## SrMgIrZn2 (#123)
DFT (r2SCAN) results
volume: 23.2 Å³ per atom

## TlSrFeCl5 (#15)
r²SCAN+U+rVV10 results
site moments (Fe): 3.52 μB